DFT results

Formula; Symmetry; Method; Result
breithauptite (NiSb); -; r²SCAN; "plasma frequency ω_p 6.4 eV; root-mean-square Fermi velocity 0.82 ×10⁶ m/s; DOS at E_F summed over both spin channels 0.41 per eV per atom; EPC constant λ 0.28; λ_tr 0.31; energy below which phonons contribute 50% of the transport coupling constant λ_tr 14 meV"
BaPtP; P213, No. 198; r²SCAN; "plasma frequency ω_p 1.7 eV; root-mean-square Fermi velocity 0.30 ×10⁶ m/s; DOS at E_F summed over both spin channels 0.28 per eV per atom; EPC constant λ 0.32; λ_tr 0.33; energy below which phonons contribute 50% of the transport coupling constant λ_tr 13 meV"
CaAuSn; Imm2, No. 44; PBEsol + SOC; "plasma frequency ω_p 3.4 eV; root-mean-square Fermi velocity 0.59 ×10⁶ m/s; Allen–Dynes logarithmically averaged phonon energy 9.5 meV; ħω̄_2 13 meV; λ⟨(ħω)²⟩ 43 meV²; phonon energy at 50% of the integrated e-ph coupling strength λ 8.3 meV"
CaPtSi3; I4mm, No. 107; PBEsol + SOC; "a-axis plasma energy 4.6 eV; ħω_p,c 4.1 eV"